Within anisotropic Eliashberg theory in r²SCAN, Nb2AuC [P63/mmc, No. 194] is found to have an anisotropic Eliashberg T_c (r2SCAN) of 1.3 K.